Formula  Space group  System  Method  Remark  Effective mass of electrons [m_0]
Sn₃MgO₄  Amm2  -  DFT (LDA)  -  0.30
K₂SnBr₆  I4/m  -  DFT (LDA)  -  0.38
HgGa4As4S  R3m  -  DFT-r2SCAN  -  0.05
CdGa₂O₄ spinel  -  at a pressure of 4 GPa  DFT-PBEsol  -  0.20
GeBi₂Te₄  R3̄m  (101̄0) in-plane biaxial strain of -1%  vdW-DF-C09  -  0.08
Sn₃PtS₇Te  R3m  -  HLE17  doubtful  0.59
C₆H₃Cl₃  C2/c  -2.4% (001) biaxial strain, out-of-plane dimension fixed  PBEsol+D3(BJ)  -  4.45
Ca₂OS  Pmmn  -  DFT-PBEsol  -  0.47
ScTlTe₂O₈  P3̄m1  -  MS0  doubtful  0.93
Ti₃Si₄C₇  R3m  (0001) in-plane biaxial strain of +0.8%  DFT-r2SCAN  doubtful  0.82
C₂₀H₁₀N₂  P1̄  -  r²SCAN+D3(BJ)  -  3.05
PbHOBr  P6₃mc  -  HSE12  -  0.45